Simulation summary

According to PET-OMAD-S (machine-learned potential), Sc2Hf6AsP3 (space group Amm2) has a bulk elastic modulus of 128 GPa.
At the MACE-MPA-0 (machine-learned potential) level, CdPd5Zn2 (space group P4/mmm) shows a bulk elastic modulus of 129 GPa.